monoclinic Sn3S4Se2 in #12 by SevenNet-l3i5+D3(BJ) (machine-learned potential) => ΔH_f -0.48 eV atom⁻¹
rhombohedral SnGe11 in #146, Si replacing Sn (Si_Sn), substituted fraction x = 1/4 by r2SCAN => substitutional energy -0.14 eV
tetragonal TiTaNbRh in #99, Au replacing Rh (Au_Rh), with 12.5% gold by optB86b-vdW => N(E) within ~0.4 eV of E_F 0.839 states/eV per atom
triclinic NbSe2Cl2 in #2, 2D slab, 2L by TASK => ionisation energy 5.38 eV
HfSn2GeO8 in Immm, neutral O vacancy (next to 1 Ge, 1 Hf and 1 Sn), 24-atom cell by PBEsol => median photon energy hν for optical transitions 7.060 eV
Y2Au2Bi in P4/mbm, (100) surface, 11.8 Å film by HSE06 (remark: doubtful: it includes the strain energy of another functional's geometry) => surface energy σ 1.07 J/m²
monoclinic NiBiF5 in #15, Si replacing Bi (Si_Bi), substituted fraction x = 1/4 by PBEsol (remark: not the ground state) => net magnetic moment of the simulation cell (spin only) 7 Bohr magnetons, maximum spin magnetic moment on a single atom 1.563 Bohr magnetons
(010) orthorhombic TiMoAl2 surface in #44, film 12.6 angstroms in thickness by r2SCAN => surface energy σ 1.98 J/m²
hexagonal bromide of Millon's base, Te replacing Br (Te_Br) (6-fold site), substituted fraction x = 1/8 by r2SCAN => net magnetic moment of the simulation cell (spin only) 1 Bohr magnetons, maximum spin magnetic moment on a single atom 0.601 Bohr magnetons
γ-TiCu, Mn replacing Ti (Mn_Ti), substituted fraction x = 1/16 by PBEsol => substitutional energy 0.90 eV
(110) cubic ScNi2Al surface in #225, film 8.5 angstroms in thickness by r2SCAN+rVV10 => surface energy σ 1.82 J/m²
(110) orthorhombic K3NbSe2Te2 surface in #42, film 16.2 angstroms in thickness by HSE06 => calculated energy gap 2.12 eV